When Ge at a substitutional site in hcp Ag (space group P63/mmc) (1-in-36 replacement) is calculated with r²SCAN (remark: doubtful), the substitution energy is 0.32 eV. We ran PBE+D3 on Cd substituting for Al (site 2 of 4) in Al4Se3S (space group P3m1) (1 in 16) (remark: doubtful: it includes the strain energy of another functional's geometry) and found that its substitution energy is 1.18 eV. When Ga substituting for Zn (site 1 of 2) in 4H-ZnS (space group P63mc) (1 in 16) is calculated with PET-OMat-S (machine-learned potential), the substitution energy is 1.05 eV. We ran PET-OMat-S (machine-learned potential) on Hg substituting for Sc in Cu2ScGaO4 (space group P-3m1) (1 in 4) and found that its substitution energy is 9.21 eV. When Si replacing P in Li3PS4 (space group Fmm2) (biaxially strained by -0.75% in the ordered crystal's own (110) plane, 1 out of 4) is calculated with SevenNet-0+D3(BJ) (machine-learned potential), the substitution energy is -0.79 eV. We ran r²SCAN on F replacing N in rocksalt ZrN (space group Fm-3m) (1-in-16 replacement) and found that its substitution energy is 0.28 eV. We ran PET-MAD-S 1.6 (machine-learned potential) on Se replacing P in β-BaZn2P2 (1-in-10 replacement) and found that its substitution energy is -0.63 eV. When C replacing N (next to 1 Al and 3 Ga) in GaAlN2 (space group R3m) (1-in-14 replacement) is calculated with PBEsol (remark: doubtful: it includes the strain energy of another functional's geometry), the substitution energy is 4.18 eV. When Sb replacing Mg in ilmenite-type MgSnO3 (1-in-8 replacement) is calculated with PET-OMat-S (machine-learned potential), the substitution energy is 5.06 eV. We ran r²SCAN on Sb replacing Ta in ZrTaNb2N4 (space group P3m1) (1-in-4 replacement) (remark: doubtful: it includes the strain energy of another functional's geometry) and found that its substitution energy is 6.60 eV. When Nb replacing Sn (site 3 of 3) in Sn3PtSe8 (space group P2/m) (1-in-6 replacement) is calculated with PET-OMat-S (machine-learned potential) (remark: doubtful: it includes the strain energy of another functional's geometry), the substitution energy is -0.93 eV. When P replacing O in SrHfCO (space group R3m) (1-in-7 replacement) is calculated with LDA (remark: doubtful: it includes the strain energy of another functional's geometry), the substitution energy is 5.60 eV. When O replacing N (next to 3 Si) in Ge3Si3N8 (space group P-6) (1-in-16 replacement) is calculated with LDA (remark: doubtful: it includes the strain energy of another functional's geometry), the substitution energy is 0.48 eV. When Zr substituting for Ta (site 4 of 4) in Ta5NbN6 (space group Cm) (1 in 10) is calculated with PBE (remark: doubtful: it includes the strain energy of another functional's geometry), the substitution energy is -1.24 eV. We ran SevenNet-l3i5 (machine-learned potential) on Ge replacing Al in α2-Ti3Al (1-in-6 replacement) and found that its substitution energy is -0.64 eV. When Se substituting for N (next to 2 Ru and 4 V) in VRuN (space group I-4m2) (1 in 10) is calculated with r²SCAN, the substitution energy is 2.84 eV. We ran PBEsol on Ca replacing Lu in LuYO3 (space group P3m1) (1-in-6 replacement) (remark: doubtful) and found that its substitution energy is 4.17 eV. When W replacing Nb in A15 Nb3Ir (1-in-24 replacement) is calculated with LDA (remark: doubtful: it includes the strain energy of another functional's geometry), the substitution energy is 0.49 eV. When Bi replacing Sn in Sn3Ge3N8 (space group P-6) (1-in-6 replacement) is calculated with PBEsol, the substitution energy is 2.75 eV. When Sb replacing Ge in Si3C2Ge (space group P3m1) (1-in-4 replacement) is calculated with PBE (remark: doubtful: it includes the strain energy of another functional's geometry), the substitution energy is 1.50 eV. When As substituting for Ge (site 1 of 3) in PbSi4Ge5 (space group I-4m2) (1 in 25) is calculated with PET-OMat-S (machine-learned potential), the substitution energy is 0.21 eV. When Nb replacing W (site 2 of 2) in WN (space group P63/mmc) (1-in-16 replacement) is calculated with optB88-vdW (remark: doubtful: it includes the strain energy of another functional's geometry), the substitution energy is -1.87 eV. When Sb substituting for Pd in Li2CdPd (space group Fm-3m) (1 in 8) is calculated with PET-OMat-S (machine-learned potential), the substitution energy is 0.02 eV. When Ag at a substitutional site in Cu (space group Fm-3m) (1-in-27 replacement) is calculated with r²SCAN (remark: doubtful: it includes the strain energy of another functional's geometry), the substitution energy is 0.55 eV.